Calculated properties

According to HSE06 on r2SCAN geometries, an O atom (bonded to 2 In, 1 Ga and 1 Zn; 3.39 Å from the defect) at interstitial H (charge -1; as a hydroxyl; nearest metals Zn at 2.6 Å, Ga at 2.7 Å, In at 2.7 Å, Zn at 2.8 Å and Ga at 2.8 Å) in InGaZnO₄ (amorphous) (remark: such values missed their lab check; a learned potential made the glass; metals trap two of the electrons, and in HSE06 such forms are almost never as stable as charge +1) has a quadrupole coupling C_Q of ¹⁷O of -2.89 MHz.